| formula | symmetry | case | functional | result |
|---|---|---|---|---|
| hexagonal trinickel nitride | - | - | r²SCAN | density of states within about 0.2 eV of the Fermi energy 0.556 states/eV per atom |
| Li3In | Fm-3m | on the lattice of Li3Hg | PBE | density of states within about 0.2 eV of the Fermi energy 0.380 states/eV per atom; average band velocity magnitude at EF 8.726 10⁵ m/s |
| trigonal Si3C2Ge | P3m1 | - | LDA | density of states within about 0.2 eV of the Fermi energy 0.251 states/eV per atom |
| hexagonal zirconium nickel stannide | P-62m | - | WC | density of states within about 0.2 eV of the Fermi energy 0.596 states/eV per atom |